At the r²SCAN+D3(BJ) level, Ga2K2S3Te (P3m1) (at 1 GPa) (remark: without LO-TO splitting) shows a highest zone-center phonon of 293 cm-1.